Simulation summary

Ti(cyclo[CCHCHCHCH]) adsorbed on Al-terminated Al3Ti(110) | rev-vdW-DF2 | nearest-neighbour distance from adsorbate Ti to surface Ti: 2.58 Å | nearest surface Al distance from adsorbate Ti: 2.76 Å | nearest surface Al distance from adsorbate C: 2.00 Å | d_max(Ti-C) within the adsorbate: 2.41 Å | largest C-C bond length inside the adsorbate: 1.45 Å